Ni₃CuCo₄P₄ (I4̄2m) / vdW-DF2 (remark: doubtful: it includes the strain energy of another functional's geometry) / ΔE_mix vs. P4/nmm CoNiP and P4/nmm CoCuP: 4.231 meV atom⁻¹